DFT results

Formula	Space group	Theory	Result
Sr₂In₂Ge₃	C2/m	r²SCAN	shortest Ge–Ge distance 2.43 angstrom; NN In–Ge separation 2.72 angstrom; NN Sr–Ge separation 3.17 angstrom
Rb₂CoV₂O₇	P4̄2₁m	r2SCAN+U	NN V–O separation 1.65 angstrom; NN Co–O separation 1.96 angstrom; NN Rb–O separation 2.84 angstrom
Sr₃CaIr₈	R3m	r²SCAN	shortest Ir–Ir distance 2.68 angstrom; NN Ca–Ir separation 3.14 angstrom; NN Sr–Ir separation 3.14 angstrom
Sr₂Mg(BO₃)₂	R3̄m	r²SCAN	NN B–O separation 1.38 angstrom; NN Mg–O separation 2.07 angstrom; NN Sr–O separation 2.65 angstrom
Sr₃Al₂P₄	Pnnm	r2SCAN+rVV10	NN Al–P separation 2.37 angstrom; NN Sr–P separation 3.00 angstrom
C₁₀H₈N₄O₁₄SYb₂	C2/c	r2SCAN+rVV10	NN Yb–O separation 2.24 angstrom
HfZrAu	P4/mmm	r²SCAN	NN Hf–Au separation 2.96 angstrom; NN Zr–Au separation 2.99 angstrom
Ra₂PuAmO₆	Fm3̄m	r²SCAN	NN Pu–O separation 2.17 angstrom; NN Am–O separation 2.27 angstrom; NN Ra–O separation 3.14 angstrom
Mg₃Cu₄Zn₂	C2/m	r²SCAN	NN Cu–Zn separation 2.45 angstrom; NN Mg–Cu separation 2.88 angstrom
C₃₀H₂₂Cl₂CuN₂O₁₂	P1̄	r2SCAN+rVV10	NN N–H separation 1.02 angstrom; NN H–C separation 1.08 angstrom; NN C–O separation 1.26 angstrom; shortest C–C distance 1.37 angstrom; NN O–Cl separation 1.44 angstrom; NN Cu–O separation 1.95 angstrom
MnGa₂I₄Br₄	C2/m	r2SCAN+U+rVV10	NN Ga–Br separation 2.39 angstrom; NN Ga–I separation 2.50 angstrom; NN Mn–Br separation 2.69 angstrom
NbCoNi₆	C2/m	r²SCAN	shortest Ni–Ni distance 2.45 angstrom; NN Co–Ni separation 2.46 angstrom; NN Nb–Ni separation 2.54 angstrom
VMn4Zn10	C2/m	r²SCAN	shortest Zn–Zn distance 2.43 angstrom; NN V–Mn separation 2.69 angstrom; shortest Mn–Mn distance 2.73 angstrom
HfZr₂Fe₉	R3̄m	r²SCAN	shortest Fe–Fe distance 2.44 angstrom; NN Zr–Fe separation 2.85 angstrom; NN Hf–Fe separation 2.86 angstrom
ZrPdZn₄	P6/mmm	r²SCAN	shortest Zn–Zn distance 2.47 angstrom; NN Pd–Zn separation 2.81 angstrom; NN Zr–Zn separation 2.93 angstrom
PbLaPaO₂	I4mm	r²SCAN	NN Pa–O separation 2.26 angstrom; NN La–O separation 2.47 angstrom; NN Pb–Pa separation 3.50 angstrom
Cu2Au	I4/mmm	r²SCAN	shortest Cu–Cu distance 2.50 angstrom; NN Cu–Au separation 2.66 angstrom
VIr₃	P6₃/mmc	r²SCAN	NN V–Ir separation 2.67 angstrom
Sc₂TiNiIr₂Al₃	Amm2	r²SCAN	NN Ni–Al separation 2.41 angstrom; NN Ti–Ir separation 2.61 angstrom; NN Sc–Ir separation 2.75 angstrom
Ir₃Zn₅	Cmmm	r²SCAN	NN Ir–Zn separation 2.57 angstrom
Ca₂MgPt₃Si₄	P4̄m2	r²SCAN	NN Pt–Si separation 2.40 angstrom; NN Mg–Si separation 2.58 angstrom; NN Ca–Si separation 3.15 angstrom
C₉H₁₂N₄O₄S	P1̄	r2SCAN+rVV10	NN H–N separation 1.02 angstrom; NN C–H separation 1.07 angstrom; NN C–O separation 1.22 angstrom; shortest N–N distance 1.33 angstrom; NN C–N separation 1.34 angstrom; NN C–S separation 1.67 angstrom
Li₂CuUSe₄	P2/m	r²SCAN	NN Cu–Se separation 2.51 angstrom; NN Li–Se separation 2.62 angstrom; NN U–Se separation 2.69 angstrom
Na₃Au(S₂O₃)₂·2H₂O	P2₁/c	r²SCAN	NN H–O separation 0.97 angstrom; NN S–O separation 1.47 angstrom; shortest S–S distance 2.07 angstrom; NN Au–S separation 2.28 angstrom; NN Na–O separation 2.33 angstrom